PBEsol run on SnSiO4 (space group F-43m) finished: effective mass of electrons = 0.49 mₑ
PET-OMAD-S (machine-learned potential) run on GaInO6Sc2 (space group R3), under uniaxial strain of -1.5% in the [1-100] direction finished: ΔE vs. the undeformed cell = 1.651 meV per atom, uniaxial stress σ (positive in tension) = -3.035 GPa
PBE+D4 run on ZnGa2S4 (space group Aem2) finished: cell volume per atom = 20.4 Å3/atom
vdW-DF-cx run on InSb3Se2Te4 (space group Cm) finished: enthalpy of formation = -0.23 eV per atom
PBE+D3(BJ) run on Pt2SnTe6 (space group P-3m1), under uniaxial strain of -1.6% in the [0001] direction finished: ⟨ε_⊥⟩ = 0.438 %
LDA run on ordered TiSi0.75Ge0.25 (space group Cmmm), +1.2% [010]/[001] shear strain finished: electronic density of states near the Fermi level (within about 0.2 eV) = 0.566 states/eV per atom, ΔE vs. the undeformed cell = -0.065 meV per atom, shear component of the stress tensor = -0.104 GPa
r2SCAN run on Cd2HgMgSe4 (space group Cm) finished: crystal density = 5.592 g cm⁻³, mean nearest-neighbor separation = 2.620 Å, cell parameter a = 15.95 Å, lattice parameter b = 4.326 Å, cell parameter along the c axis = 7.453 Å, interaxial angle β in the conventional cell = 117.8 degrees
PBE run on CuGaSi (space group P4/nmm) finished: cell parameter a = 4.223 Å, cell parameter along the c axis = 5.482 Å, crystal density = 5.483 g cm⁻³, mean nearest-neighbor separation = 2.495 Å, min. Si–1NN distance = 2.444 Å, longest center-to-vertex distance in the Si coordination polyhedron = 2.595 Å
PBE run on AlAsP2Sb2 (space group P3m1) (remark: without LO-TO splitting) finished: top zone-centre optical mode = 482 cm-1
PBEsol run on Nb2O10SbTa (space group P4mm) finished: enthalpy of formation = -2.28 eV per atom
PBE0 run on Ti3Se2O4 (space group C2), +1.5% biaxial strain in the (001) plane finished: theoretical direct gap E_g,dir = 3.045 eV
PBEsol run on zinc-blende CdS (space group F-43m), at 4 GPa finished: cell parameter a = 5.724 Å, crystal density = 5.118 g cm⁻³, mean nearest-neighbor separation = 2.478 Å, min. Cd–1NN distance = 2.478 Å, longest center-to-vertex distance in the Cd coordination polyhedron = 2.478 Å, volume change = -5.515 %; vs observed: CdS (cubic, F-43m) at ambient pressure: a = 5.82 Å (X-ray diffraction), density = 4.82 g/cm³